HSE06 run on Nb on Hf's site in a stack of amorphous HfO2 between TiN(001) electrodes with 5.2 more O per nm², 2.6 Å from the electrode's outer plane at interface 1, at a site bonded to 1 N + 7 O, 8.6×10¹³ per cm² (remark: one site in one model) finished: number of electrons the electrode gains from the defect, from Bader analysis = 0.33, Bader charge of the Nb atom = 2.89 e